DFT results

C$_{16}$H$_{14}$Br$_2$N$_2$O$_2$ (space group P2$_1$/c, monoclinic) was studied in r2SCAN+rVV10 shifted to the HSE06 gap, where its long-wavelength index of refraction equals 1.81, its optical dielectric constant equals 3.27, its refractive index n (λ = 589 nm) equals 1.86, its long-wavelength birefringence equals 0.365, its birefringence (λ = 589 nm) equals 0.416 and its Abbe number (ν$_d$) equals 22.
Within r2SCAN shifted to the HSE06 gap, BaHf(BO$_3$)$_2$ (space group R$\bar{3}$, rhombohedral) is found to have a long-wavelength index of refraction of 1.75, an optical dielectric constant of 3.07, a refractive index n (λ = 589 nm) of 1.77, a long-wavelength birefringence of 0.075, a birefringence (λ = 589 nm) of 0.079 and an Abbe number (ν$_d$) of 58.
Within r2SCAN+rVV10 shifted to the HSE06 gap, C$_{14}$H$_{10}$CuO$_4$ (space group P2$_1$/c, monoclinic) is found to have a long-wavelength index of refraction of 1.93, an optical dielectric constant of 3.71, a refractive index n (λ = 589 nm) of 2.03, a long-wavelength birefringence of 0.612, a birefringence (λ = 589 nm) of 0.728 and an Abbe number (ν$_d$) of 11.
Within r2SCAN+U+rVV10 shifted to the HSE06 gap, KNaCoBr4 (space group P21/m) is found to have a long-wavelength index of refraction of 1.73, an optical dielectric constant of 2.99, a refractive index n (λ = 589 nm) of 1.76, a long-wavelength birefringence of 0.014, a birefringence (λ = 589 nm) of 0.015 and an Abbe number (ν$_d$) of 31.
LiMg$_4$Fe$_2$H$_{13}$ (space group P6$_3$/mmc, hexagonal) was studied in r2SCAN shifted to the HSE06 gap, where its long-wavelength index of refraction equals 1.97, its optical dielectric constant equals 3.88, its refractive index n (λ = 589 nm) equals 2.01, its long-wavelength birefringence equals 0.048, its birefringence (λ = 589 nm) equals 0.052 and its Abbe number (ν$_d$) equals 35.
wittichenite BiCu$_3$S$_3$ was studied in r2SCAN shifted to the HSE06 gap + spin-orbit coupling, where its long-wavelength index of refraction equals 3.14, its optical dielectric constant equals 9.89, its refractive index n (λ = 589 nm) equals 3.78, its long-wavelength birefringence equals 0.221, its birefringence (λ = 589 nm) equals 0.326 and its E$_{onset}$ (direct absorption, α = 1/μm) equals 1.55 eV.
FrICl2 (space group R-3m) was studied in r2SCAN+rVV10 shifted to the HSE06 gap, where its long-wavelength index of refraction equals 1.94, its optical dielectric constant equals 3.78, its refractive index n (λ = 589 nm) equals 2.01, its long-wavelength birefringence equals 0.624, its birefringence (λ = 589 nm) equals 0.730 and its E$_{onset}$ (direct absorption, α = 1/μm) equals 3.64 eV.
ThTiO$_4$ (space group I4$_1$/amd, tetragonal) was studied in r2SCAN shifted to the HSE06 gap, where its long-wavelength index of refraction equals 1.99, its optical dielectric constant equals 3.94, its refractive index n (λ = 589 nm) equals 2.02, its long-wavelength birefringence equals 0.149, its birefringence (λ = 589 nm) equals 0.160 and its Abbe number (ν$_d$) equals 37.
Within r2SCAN shifted to the HSE06 gap, Zr$_2$ON$_2$ (space group Cm, monoclinic) is found to have a long-wavelength index of refraction of 2.68, an optical dielectric constant of 7.18, a refractive index n (λ = 589 nm) of 2.83, a long-wavelength birefringence of 0.127, a birefringence (λ = 589 nm) of 0.167 and an Abbe number (ν$_d$) of 14.
Within r2SCAN shifted to the HSE06 gap + spin-orbit coupling, Tl$_3$NbSe$_2$S$_2$ (space group Fmm2, orthorhombic) is found to have a long-wavelength index of refraction of 2.81, an optical dielectric constant of 7.89, a refractive index n (λ = 589 nm) of 3.20, a long-wavelength birefringence of 0.017, a birefringence (λ = 589 nm) of 0.046 and an E$_{onset}$ (direct absorption, α = 1/μm) of 2.45 eV.
Within r2SCAN shifted to the HSE06 gap, La$_4$Si$_2$O$_7$S$_3$ (space group I4$_1$/amd, tetragonal) is found to have a long-wavelength index of refraction of 2.14, an optical dielectric constant of 4.58, a refractive index n (λ = 589 nm) of 2.21, a long-wavelength birefringence of 0.012, a birefringence (λ = 589 nm) of 0.012 and an Abbe number (ν$_d$) of 22.
Within r2SCAN+U+rVV10 shifted to the HSE06 gap, Fe2CrCl8 (space group Cm) is found to have a long-wavelength index of refraction of 2.01, an optical dielectric constant of 4.04, a refractive index n (λ = 589 nm) of 2.20, a long-wavelength birefringence of 0.224, a birefringence (λ = 589 nm) of 0.449 and an E$_{onset}$ (direct absorption, α = 1/μm) of 1.35 eV.
Within r2SCAN+rVV10 shifted to the HSE06 gap, rubidium potassium thallium bromide (RbK2TlBr6) (space group R3, rhombohedral) is found to have a long-wavelength index of refraction of 1.78, an optical dielectric constant of 3.18, a refractive index n (λ = 589 nm) of 1.87, a long-wavelength birefringence of 0.000, a birefringence (λ = 589 nm) of 0.008 and an Abbe number (ν$_d$) of 9.8.
RbU3O9 (space group Cmmm) was studied in r2SCAN+U shifted to the HSE06 gap, where its long-wavelength index of refraction equals 2.06, its optical dielectric constant equals 4.23, its refractive index n (λ = 589 nm) equals 2.13, its long-wavelength birefringence equals 0.048, its birefringence (λ = 589 nm) equals 0.054 and its Abbe number (ν$_d$) equals 19.
RbAgMoCl6 (space group P312) was studied in r2SCAN+U+rVV10 shifted to the HSE06 gap, where its long-wavelength index of refraction equals 1.98, its optical dielectric constant equals 3.90, its refractive index n (λ = 589 nm) equals 1.88, its long-wavelength birefringence equals 0.273, its birefringence (λ = 589 nm) equals 0.069 and its E$_{onset}$ (direct absorption, α = 1/μm) equals 1.31 eV.
Within r2SCAN shifted to the HSE06 gap, TaSeO$_5$ (space group P1, triclinic) is found to have a long-wavelength index of refraction of 1.87, an optical dielectric constant of 3.50, a refractive index n (λ = 589 nm) of 1.91, a long-wavelength birefringence of 0.099, a birefringence (λ = 589 nm) of 0.112 and an Abbe number (ν$_d$) of 31.
PdPtS$_2$ (space group Pmmm, orthorhombic) was studied in r2SCAN shifted to the HSE06 gap, where its long-wavelength index of refraction equals 3.42, its optical dielectric constant equals 11.7, its refractive index n (λ = 589 nm) equals 4.02, its long-wavelength birefringence equals 0.810, its birefringence (λ = 589 nm) equals 1.335 and its E$_{onset}$ (direct absorption, α = 1/μm) equals 1.29 eV.
RbFe$_2$PdCl$_8$ (space group C2/m, monoclinic) was studied in r2SCAN+U+rVV10 shifted to the HSE06 gap, where its long-wavelength index of refraction equals 2.06, its optical dielectric constant equals 4.23, its long-wavelength birefringence equals 0.391, its birefringence (λ = 589 nm) equals 1.939, its E$_{onset}$ (direct absorption, α = 1/μm) equals 1.56 eV and its calculated absorption threshold measured from the band-gap energy equals 0.03 eV.
Within r2SCAN shifted to the HSE06 gap, KPtAgH$_6$ (space group P312, trigonal) is found to have a long-wavelength index of refraction of 1.98, an optical dielectric constant of 3.92, a refractive index n (λ = 589 nm) of 2.06, a long-wavelength birefringence of 0.233, a birefringence (λ = 589 nm) of 0.287 and an Abbe number (ν$_d$) of 17.
C$_6$H$_{15}$CdN$_9$O$_3$ (space group Cc, monoclinic) was studied in r2SCAN+rVV10 shifted to the HSE06 gap, where its long-wavelength index of refraction equals 1.65, its optical dielectric constant equals 2.74, its refractive index n (λ = 589 nm) equals 1.67, its long-wavelength birefringence equals 0.137, its birefringence (λ = 589 nm) equals 0.145 and its Abbe number (ν$_d$) equals 52.
Within r2SCAN+U shifted to the HSE06 gap, CaFe$_2$O(BO$_3$)$_2$ (space group R32, rhombohedral) is found to have a long-wavelength index of refraction of 1.69, an optical dielectric constant of 2.87, a refractive index n (λ = 589 nm) of 1.73, a long-wavelength birefringence of 0.092, a birefringence (λ = 589 nm) of 0.113 and an Abbe number (ν$_d$) of 26.
Fr2LiTlBr6 (space group Fm-3m) was studied in r2SCAN+rVV10 shifted to the HSE06 gap, where its long-wavelength index of refraction equals 2.02, its optical dielectric constant equals 4.07, its refractive index n (λ = 589 nm) equals 2.24, its E$_{onset}$ (direct absorption, α = 1/μm) equals 1.89 eV, its calculated absorption threshold measured from the band-gap energy equals 0.28 eV and its E$_{onset}$ (direct absorption, α = 10/μm) equals 2.73 eV.
Within r2SCAN shifted to the HSE06 gap, ordered Cd$_{0.5}$Zn$_{0.5}$O (space group P2$_1$, monoclinic) is found to have a long-wavelength index of refraction of 2.22, an optical dielectric constant of 4.94, a refractive index n (λ = 589 nm) of 2.32, a long-wavelength birefringence of 0.043, a birefringence (λ = 589 nm) of 0.068 and an E$_{onset}$ (direct absorption, α = 1/μm) of 1.51 eV.
Within r2SCAN shifted to the HSE06 gap, Sr$_7$W$_4$O$_{19}$ (space group C2/m, monoclinic) is found to have a long-wavelength index of refraction of 2.09, an optical dielectric constant of 4.35, a refractive index n (λ = 589 nm) of 2.14, a long-wavelength birefringence of 0.064, a birefringence (λ = 589 nm) of 0.069 and an Abbe number (ν$_d$) of 27.
Within r2SCAN+U shifted to the HSE06 gap, Cs$_2$Ni$_3$PdF$_{12}$ (space group R$\bar{3}$m, rhombohedral) is found to have a long-wavelength index of refraction of 1.75, an optical dielectric constant of 3.07, a refractive index n (λ = 589 nm) of 1.95, a long-wavelength birefringence of 0.095, a birefringence (λ = 589 nm) of 0.074 and an E$_{onset}$ (direct absorption, α = 1/μm) of 1.87 eV.
Sr(PF$_6$)F (space group P$\bar{1}$, triclinic) was studied in r2SCAN shifted to the HSE06 gap, where its long-wavelength index of refraction equals 1.41, its optical dielectric constant equals 1.98, its refractive index n (λ = 589 nm) equals 1.41, its long-wavelength birefringence equals 0.014, its birefringence (λ = 589 nm) equals 0.014 and its Abbe number (ν$_d$) equals 130.
Within r2SCAN shifted to the HSE06 gap + spin-orbit coupling, BiMgS2Br (space group C2/m) is found to have a long-wavelength index of refraction of 2.65, an optical dielectric constant of 7.01, a refractive index n (λ = 589 nm) of 2.95, a long-wavelength birefringence of 0.277, a birefringence (λ = 589 nm) of 0.457 and an E$_{onset}$ (direct absorption, α = 1/μm) of 2.57 eV.
C14H12BrNO (space group P21) was studied in r2SCAN+rVV10 shifted to the HSE06 gap, where its long-wavelength index of refraction equals 1.88, its optical dielectric constant equals 3.55, its refractive index n (λ = 589 nm) equals 1.97, its long-wavelength birefringence equals 0.496, its birefringence (λ = 589 nm) equals 0.611 and its Abbe number (ν$_d$) equals 13.
KSnO(PO4) (space group Pna21) was studied in r2SCAN shifted to the HSE06 gap, where its long-wavelength index of refraction equals 1.63, its optical dielectric constant equals 2.65, its refractive index n (λ = 589 nm) equals 1.64, its long-wavelength birefringence equals 0.006, its birefringence (λ = 589 nm) equals 0.007 and its Abbe number (ν$_d$) equals 60.
Within r2SCAN shifted to the HSE06 gap, half-Heusler NbIrSn is found to have a long-wavelength index of refraction of 4.19, an optical dielectric constant of 17.6, a refractive index n (λ = 589 nm) of 5.69, an E$_{onset}$ (direct absorption, α = 1/μm) of 1.81 eV, a calculated absorption threshold measured from the band-gap energy of 0.52 eV and an E$_{onset}$ (direct absorption, α = 10/μm) of 2.12 eV.
Ba$_4$AsI$_5$ (space group C2/m, monoclinic) was studied in r2SCAN+rVV10 shifted to the HSE06 gap, where its long-wavelength index of refraction equals 2.05, its optical dielectric constant equals 4.21, its refractive index n (λ = 589 nm) equals 2.24, its long-wavelength birefringence equals 0.034, its birefringence (λ = 589 nm) equals 0.089 and its E$_{onset}$ (direct absorption, α = 1/μm) equals 2.30 eV.
Within r2SCAN shifted to the HSE06 gap, YGaO$_3$ (space group R$\bar{3}$c, rhombohedral) is found to have a long-wavelength index of refraction of 1.99, an optical dielectric constant of 3.95, a refractive index n (λ = 589 nm) of 2.02, a long-wavelength birefringence of 0.073, a birefringence (λ = 589 nm) of 0.075 and an Abbe number (ν$_d$) of 48.